Computed values

Formula  Symmetry  Theory  m_h* (∥ c) [mₑ]  Hole eff. mass (a direction) [mₑ]  Effective hole mass parallel to b [mₑ]
KAl2(PO4)2(OH)·4H2O  #32  r2SCAN+rVV10  17  18  19